Computed values

1. PdPtSi (Pm), Ge dopant on a Si site (site 3 of 3), 1/12 substitution: r2SCAN+D3(BJ) near-Fermi-level density of states (DOS, window half-width ≈ 0.4 eV) 0.207 states/eV per atom
2. Pt2La2Ge3 (P2_1/m), As dopant on a Ge site (3-fold site), 1/12 substitution: PBEsol near-Fermi-level density of states (DOS, window half-width ≈ 0.4 eV) 0.406 states/eV per atom
3. In2PtLi (Fm-3m), neutral vacancy on the In sublattice, 32-atom simulation cell: PBEsol near-Fermi-level density of states (DOS, window half-width ≈ 0.4 eV) 0.288 states/eV per atom
4. SnNi2Hf2 (P4_2/mnm), (100)-oriented surface, 14.0-Å-thick slab: HISS near-Fermi-level density of states (DOS, window half-width ≈ 0.4 eV) 0.402 states/eV per atom
5. Ag2Pd9Pt (P4/mmm), Mg dopant on an Ag site, 1/4 substitution: HSE06 near-Fermi-level density of states (DOS, window half-width ≈ 0.4 eV) 0.887 states/eV per atom
6. ordered Sn0.2Ge0.8 (Cm), neutral vacancy on the Ge sublattice (site 8 of 8), 30-atom simulation cell: HSE06 near-Fermi-level density of states (DOS, window half-width ≈ 0.4 eV) 0.180 states/eV per atom
7. HfTi3Si4 (Pmc21), neutral Si vacancy (next to 2 Hf, 2 Si and 5 Ti), 32-atom cell: HSE06 near-Fermi-level density of states (DOS, window half-width ≈ 0.4 eV) 0.395 states/eV per atom
8. BiAg3Se4 (Pmn2_1): r²SCAN near-Fermi-level density of states (DOS, window half-width ≈ 0.4 eV) 0.511 states/eV per atom